[HSE12] FeAl6Ge2 (P-62m), (10-10) surface, 5.8 Å film: calculated bandgap energy = 0.0 eV
[HSE06] CdHgMgTe3 (No. 8), (0 1 0) surface, thickness t = 6.9 Å: calculated bandgap energy = 2.3 eV
[HSE06] AgGa2Rh2 (No. 127): calculated bandgap energy = 0.0 eV
[HSE06] Ge8S5Se2Te (No. 8) (remark: doubtful): calculated bandgap energy = 0.6 eV
[HSE06] Cd4SSe2Te (No. 8): calculated bandgap energy = 1.4 eV
[r²SCAN+SOC] Nb4Ir5Zn (P4/mmm), (110) surface, 8.1 Å film: calculated bandgap energy = 0.0 eV
[HSE06] Ag2GaZn8 (No. 12), (0 0 1) surface, thickness t = 6.3 Å: calculated bandgap energy = 0.0 eV
[HSE12s] B4Mg (No. 62), (0 0 1) surface, thickness t = 7.4 Å: calculated bandgap energy = 0.2 eV
[HSE06+D3(BJ)] AlIn3Se4 (No. 8): calculated bandgap energy = 1.5 eV
[HLE16] AlAs2Ga2P (No. 44), (0 1 0) surface, thickness t = 17.8 Å: calculated bandgap energy = 1.9 eV
[DD-r²SCANH] AgAlSe4Si (No. 82): calculated bandgap energy = 3.2 eV
[LDA] Co2Ir3Mo (No. 2): calculated bandgap energy = 0.0 eV